Calculated properties

Task: estimate the PBEsol ΔSCF on r2SCAN geometries result for a Be–O defect pair (Be_Al–O_N) in AlN (charge 0, atom: Al with 1 O at 1.84 Å and 3 N at 1.87 to 1.88 Å, 1.8 Å from the defect) (remark: such values missed their lab check, which had only other elements).
Answer: ΔE_B(Al 2p) relative to the perfect crystal 0.45 eV

Q: What does PBEsol ΔSCF on HSE06 geometries give for an Al atom (bonded to 2 F at 1.78 to 1.92 Å and 3 O at 1.78 to 1.83 Å; bonded to the added F; 0.6 Å into the amorphous Al2O3 from the interface) at an O vacancy with added 2 F (charge 0; 0.9 Å into the amorphous Al2O3 from the interface) in a stack of amorphous Al2O3 on β-Ga2O3(-201) (remark: atoms' shifts narrowly missed their lab check; one small model of the interface; the glass has partly ordered; the frozen core made Al's shifts 12% off in test molecules)?
A: The change in the same atom's Al 2p binding energy on introducing the defect is 0.43 eV, the Al 2p ΔBE, initial-state part (with defect minus without, same atom) is 0.33 eV and the final-state (screening) contribution to the Al 2p binding energy shift relative to the same atom in the defect-free structure is 0.10 eV.

Task: estimate the r2SCAN ΔSCF on HSE06 geometries result for an Al atom (bonded to 3 O at 1.71 to 1.75 Å and 1 N at 2.05 Å; bonded to the added N; 2.1 Å into the amorphous Al2O3 from the interface) at an O vacancy with 2 N in place of 2 O beside it (charge +6; 0.1 Å into the amorphous Al2O3 from the interface) in a stack of a-Al₂O₃/a-InGaZnO₄ stack (remark: atoms' shifts narrowly missed their lab check; one small model of the interface; includes a wider rearrangement of the stack; an unsure alignment; atoms move off their sites; the frozen core made Al's shifts 12% off in test molecules).
Answer: change in the same atom's Al 2p binding energy on introducing the defect 2.55 eV